Simulation summary

r²SCAN predicts that Cs₂KPbF₈ in P2/m has an effective density of states in the valence band at 300 K of 4.1e+20 cm^-3, an energy offset ΔE to the next same-spin valence band of 0.05 eV and an energy offset to the valence-band maximum of the other spin channel of 0.13 eV.
r2SCAN+U predicts that Cs₂WOF₅ in I4mm has an effective density of states in the valence band at 300 K of 1.5e+21 cm^-3 and an energy offset ΔE to the next same-spin valence band of 2.90 eV.
r2SCAN+rVV10 predicts that Eu2SeAt2 in R-3m has an effective density of states in the valence band at 300 K of 2.5e+20 cm^-3, an energy offset ΔE to the next same-spin valence band of 0.00 eV and an energy offset to the valence-band maximum of the other spin channel of 2.16 eV.
r²SCAN predicts that Ce₂ZrS₅ in Pnma has an effective density of states in the valence band at 300 K of 2.4e+20 cm^-3, an energy offset ΔE to the next same-spin valence band of 0.00 eV and an energy offset to the valence-band maximum of the other spin channel of 0.88 eV.
r2SCAN+rVV10 predicts that KNpH₂Cl₈ in P1̄ has an effective density of states in the valence band at 300 K of 1.2e+21 cm^-3 and an energy offset ΔE to the next same-spin valence band of 0.33 eV.
r2SCAN+rVV10 predicts that C₄H₁₂N₂NiO₆S₂ in P2₁/c has an effective density of states in the valence band at 300 K of 1.9e+20 cm^-3, an energy offset ΔE to the next same-spin valence band of 0.00 eV and an energy offset to the valence-band maximum of the other spin channel of 0.48 eV.
r2SCAN+U gives K₂TlUCl₆ in C2/m an effective density of states in the valence band at 300 K of 7.6e+20 cm^-3, an energy offset ΔE to the next same-spin valence band of 0.04 eV and an energy offset to the valence-band maximum of the other spin channel of 2.59 eV.
r2SCAN+U predicts that Mn₂Am₃Sb₃O₁₄ in R3̄m has an effective density of states in the valence band at 300 K of 3e+20 cm^-3, an energy offset ΔE to the next same-spin valence band of 0.00 eV and an energy offset to the valence-band maximum of the other spin channel of 1.50 eV.
r2SCAN+rVV10 predicts that Ra₂US₄ in Pbam has an effective density of states in the valence band at 300 K of 3e+20 cm^-3, an energy offset ΔE to the next same-spin valence band of 0.00 eV and an energy offset to the valence-band maximum of the other spin channel of 1.58 eV.
r2SCAN+U predicts that Sr₄NiRe₂O₁₂ in R3̄m has an effective density of states in the valence band at 300 K of 8e+20 cm^-3, an energy offset ΔE to the next same-spin valence band of 0.00 eV and an energy offset to the valence-band maximum of the other spin channel of 0.08 eV.